First-principles data

formula, space group, system, method, remark, result
near-interface V_O–F defect in the o-Hf0.5Zr0.5O2(100)/a-SiO2 stack, -, 1.9 Å into the a-SiO2 from interface 1, HSE06, one site in one model; the defect moves or rebonds away from this site; a nearby site is lower; a lower state of another sort isn't counted; not checked against measurements, binding energy (positive if bound) relative to a free F atom (Fermi level at the VBM of orthorhombic Hf0.5Zr0.5O2) 2.58 eV
"anatase TiO2(001) after O-to-Br exchange of 5.5 O atoms/nm² (2 Br per O removed), starting from the clean surface", -, "reaction O(surface) + Br2(g) → 2 Br(surface) + 1/2 O2(g), 1.28 nm² supercell", HSE06//r2SCAN+rVV10, "not checked against measurements; a rebuilt layer, which a real surface needn't reach; the starting surface has a lower form", mean reaction energy (from zero up to this coverage) 0.46 eV
dissociation of adsorbed NH3 into adsorbed NH2 and H on O-precovered Ir(111) (9.7 O atoms per nm²), -, supercell area of 1.03 nm², RPBE//rev-vdW-DF2, "the barrier may be too high, as the path starts above the reactants' lowest state; the layer rearranges into a higher form than its reference, and a lower one may exist; the search may have missed a lower arrangement of the layer", "energy of the transition state relative to the gas-phase reactant 1.43 eV; energy of the transition state less that on the clean surface, both relative to the gas 0.79 eV"
the aqueous cleavage of the Si-H bond of SiH(SiH3)2-H (a cluster model of silicon) by water, -, "6 further explicit waters, in pure water, associative path", ωB97M-V/SMD//B3LYP-D4, this method missed its lab check, electronic energy of the reactant complex relative to the separated reactants -20.3 kJ/mol; electronic energy of the first transition state relative to the separated reactants (Si-O forms and 2 H transfers) 67.3 kJ/mol; electronic energy of the intermediate relative to the separated reactants (adduct) 58.3 kJ/mol; electronic energy of the second transition state relative to the separated reactants (Si-H breaks and 2 H transfers) 80.6 kJ/mol; electronic energy of the product complex relative to the separated reactants -43.2 kJ/mol
EtCp/RuAl(110) (Al/Ru-terminated), -, supercell area of 1.77 nm², rev-vdW-DF2, not checked against measurements, "mean formation energy per adsorbate (0.6 per nm², against CH4(g) and H2(g)) 5.16 eV; mean formation energy per adsorbate (1.1 per nm², against CH4(g) and H2(g)) 5.16 eV; mean formation energy per adsorbate (1.7 per nm², against CH4(g) and H2(g)) 5.17 eV; mean formation energy per adsorbate (2.3 per nm², against CH4(g) and H2(g)) 5.29 eV; mean formation energy per adsorbate (2.8 per nm², against CH4(g) and H2(g)) 5.57 eV; mean formation energy per adsorbate (3.9 per nm², against CH4(g) and H2(g)) 5.96 eV"
orthorhombic (Pca2_1) ZrO2(001) ferroelectric capacitor with Ti-terminated TiN(111) electrodes at zero bias, -, "8 cation planes thick, rock-salt TiN strained to fit the film, abrupt single-domain model, polarization counted from cubic fluorite, with 1/2 O removed for each outermost cation at its top interface", RPBE on r2SCAN+rVV10 geometries, "not checked against measurements; a band edge is near the Fermi level in r2SCAN+rVV10, so carriers may spill into the film; electrons in the film probably pin an interface's barrier", difference between the polarities in the two interfaces' mean electron barrier (polarized up minus down) -0.16 eV
hafnium diboride, "P6/mmm, no. 191", "vacancy-mediated migration of Ta, Hf-site substitutional–vacancy pair, vacancy also on the Hf site", PBEsol on r2SCAN geometries, not checked against measurements; activation energies built on it missed their lab check, migration barrier (within the (001) plane) 7.48 eV; upper bound on the migration barrier (in all three dimensions) 9.18 eV; top of the highest hop in which the guest moves (above the lowest guest-vacancy pair) 7.48 eV
Ru (hcp) sigma-7 (21-30)[0001] symmetric tilt boundary containing Y, -, A = 0.61 nm² per solute, RPBE, the same calculation in r2SCAN missed its lab check, segregation energy from a substitutional site in bulk Ru (negative if bound) (most stable site) -3.10 eV
oxidative addition [Rh(Me-amd)(CO)2] + CH3OH → [RhH(Me-amd)(CH3O)(CO)2] in the gas phase, -, "Me-amd: N,N'-dimethylacetamidinate", ωB97M-V//ωB97X-D3(BJ), -, Eckart tunneling factor at the highest transition state (100 °C) 3.3; Eckart tunneling factor at the highest transition state (200 °C) 2; Eckart tunneling factor at the highest transition state (300 °C) 1.6; Eckart tunneling factor at the highest transition state (400 °C) 1.4
gallium arsenide, -, "Mn on the Ga site (Mn_{Ga}), charge 0, spin 2, about C3v symmetry, nucleus: Mn with 4 As at 2.50 to 2.52 Å, part of the defect and with the most spin", PBEsol on HSE06 geometries, "transition-metal guests' couplings missed their lab check; the orbital term is left out, and may be large", isotropic ⁵⁵Mn hyperfine coupling a -52.2 MHz; axial ⁵⁵Mn hyperfine coupling b (A∥ = a + 2b) -5.92 MHz
a-GaZnO (Ga:Zn = 1:2), -, "Zn atom (bonded to 3 O; to 4 O without the defect; 2.80 Å from the defect) at an O vacancy holding two H (charge +2; as one H on metal and a hydroxyl; the missing O was bonded to 1 Ga and 3 Zn; nearest metals Ga at 1.7 Å, Zn at 2.3 Å, Zn at 2.8 Å, Zn at 3.0 Å and Zn at 3.4 Å)", r2SCAN, "not checked against measurements; a learned potential made the glass; without the cell's charged background, about 0.2 eV higher per unit of positive charge; with the core hole its sign may differ", initial-state Zn 1s binding-energy shift (relative to its element's mean in the defect-free film) 0.85 eV; initial-state Zn 1s binding-energy shift (relative to the same atom without the defect) 0.87 eV
wurtzite AlN, P63mc, "B on Al's site next to Y on Al's site, charge -1, spin 1/2, about Cs symmetry, nucleus: N with 1 B at 1.59 Å and 3 Al at 1.91 to 1.92 Å, 1.59 Å from the atom with the most spin, mean of 2 alike", r2SCAN on HSE06 geometries, -, quadrupole coupling eQVzz/h of ¹⁴N 1.46 MHz; net spin on the atom (in its Voronoi cell) 0.043 electrons
ordered Ga0.75Al0.25P, "P-43m, no. 215", "Cr on the Ga site (Cr_{Ga}), ordered alloy", r2SCAN, -, "distance from the Cr atom to its nearest neighbour, P (charge +1) 2.32 Å; displacement of the Cr atom from the lattice site (charge +1) 0.02 Å; distance from the Cr atom to its nearest neighbour, P (charge 0) 2.35 Å; displacement of the Cr atom from the lattice site (charge 0) 0.10 Å; distance from the Cr atom to its nearest neighbour, P (charge -1) 2.39 Å; displacement of the Cr atom from the lattice site (charge -1) 0.01 Å"
cobalt segregated at the Mo(110)∥Ti(0001) coincidence interface, -, "1 solute per 1.05 nm², 15:14 surface unit cell match, twist angle 0.4°, Ti strain 1.4% and -0.6%", PBEsol, "the same calculation in r2SCAN missed its lab check; an idealized interface, with no sites tried inside the Ti; the partner has distorted", Rice-Wang change in the work of separation per solute atom (negative if embrittling) (solute on the Ti fracture surface) 1.06 eV
"cleavage of the Ga–O bond in the Ga(OH)2(H2O)–OIn(OH)2(H2O) cluster (a model of In, Ga, Zn or Sn oxide, e.g. IGZO or ITO) by aqueous H3PO4", -, "1 M etchant, 3 more waters treated explicitly, bond from the metal to the incoming group forms first", ωB97M-V/C-PCM//B3LYP-D4, "this method missed its lab check; includes the metal's uptake of water; the metal may hold too few waters; forms with a further bridge, which can be much lower, were left out", "Gibbs energy of the reactant complex relative to the separated reactants (25 °C) -94.0 kJ/mol; Gibbs energy of the first transition state relative to the separated reactants (Ga-O forms and H transfer, 25 °C) -83.3 kJ/mol; Gibbs energy of the intermediate relative to the separated reactants (with the bond whole and a new group other than water on the metal, 25 °C) -107.8 kJ/mol; Gibbs energy of the second transition state relative to the separated reactants (Ga-O breaks, 25 °C) -69.3 kJ/mol; Gibbs energy of the product complex relative to the separated reactants (25 °C) -87.6 kJ/mol"
C-for-O substitution with extra F near the interface of a-SiO2 capping a-InGaZnO4 (model 2), -, 1.9 Å into the a-InGaZnO4 from interface 1, TASK, one site in one model; the glass itself may hold the carrier; includes a wider rearrangement of the stack; an unsure charge correction; its depth differs with its charge; the same calculation in HSE06 missed its lab check, transition level above valence band of amorphous InGaZnO4 (+5/+1) 2.37 eV